DFT results

DFT-r2SCAN predicts that orthorhombic Ti2Nb2NiCu3 (#25) (remark: doubtful: the cell and its end members may not have kept one structure) has a mixing energy relative to Ti4NiCu3 and Nb4NiCu3 in the Pmm2 structure of -16.18 meV atom⁻¹.